{"formula": "baddeleyite (ZrO₂)", "case": "Cl on the O site paired with F on the O site, charge +1, spin 1/2, on the O site with 3 Zr at a mean 2.09 Å and the O site with 3 Zr at a mean 2.09 Å, about C1 symmetry, nucleus: Zr with 5 O at 2.11 to 2.21 Å, 1 F at 2.30 Å and 1 Cl at 2.45 Å, with the most spin", "xc": "HSE06", "remark": "hardly checked against measurements for such a metal; much of the isotropic part may be the PAW potential's error; the isotropic part is numerically unsure by about 3 MHz; the orbital term is left out, and may be large; the isotropic part lacks core polarization", "principal ⁹¹Zr hyperfine value (smallest in size) [MHz]": 67.6, "principal ⁹¹Zr hyperfine value (middle in size) [MHz]": 86.6, "principal ⁹¹Zr hyperfine value (largest in size) [MHz]": 118}
{"formula": "ZrHfO₄", "sg": "Pc", "case": "Ag on the Hf site, polar orthorhombic phase, Hf and Zr in alternate (001) planes, charge -2, spin 1/2, about C1 symmetry, nucleus: Zr with 7 O at 2.05 to 2.24 Å, 3.44 Å from the atom with the most spin", "xc": "HSE06", "remark": "hardly checked against measurements for such a metal; the isotropic part is numerically unsure by about 3 MHz; the isotropic part lacks core polarization", "principal ⁹¹Zr hyperfine value (smallest in size) [MHz]": 2.09, "principal ⁹¹Zr hyperfine value (middle in size) [MHz]": 2.76, "principal ⁹¹Zr hyperfine value (largest in size) [MHz]": 3.07}
{"formula": "ZrSiO₄", "sg": "I4₁/amd", "case": "H interstitial paired with the H interstitial, charge -1, spin 1/2, about C1 symmetry, nucleus: Zr with 8 O at 2.19 to 2.33 Å and 1 H at 2.31 Å, with the most spin", "xc": "HSE06", "remark": "hardly checked against measurements for such a metal; this charge is never the stable one; much of the isotropic part may be the PAW potential's error; the isotropic part is numerically unsure by about 3 MHz; the orbital term is left out, and may be large; the isotropic part lacks core polarization", "principal ⁹¹Zr hyperfine value (smallest in size) [MHz]": 88.3, "principal ⁹¹Zr hyperfine value (middle in size) [MHz]": 102, "principal ⁹¹Zr hyperfine value (largest in size) [MHz]": 161}